DFT results

Crystal & System & Method & Remark & BE(Zn 2p3/2) relative to E$_{vac}$ of the surface prior to adsorption (single-line experimental calibration) [eV] \\
\hline
hydroxylated wurtzite ZnO(0001) (5.6 bridging OH/nm²) & surface Zn atom (bonded to 3 O, and to N of the adsorbate; 1.1 Å below the adsorbate-free surface's top heavy atom) beside the adsorbed product of the step O-Sn(iPr)(NMe2)2* + H2O → O-Sn(iPr)(NMe2)(OH)* + HNMe2 (earlier: Sn(iPr)(NMe2)3 binds at O-H and loses NMe2 as HNMe2), coverage 0.92 per nm² & r2SCAN ΔSCF on r2SCAN+rVV10 geometries & its lab check passed, but had no case like this; the slab has an unscreened polarization field; the slab's own field lowers the top's lines by roughly 0.2 eV against the substrate's; its calibration, in a metal, may not carry over; the product may have lower forms & 1024.33 \\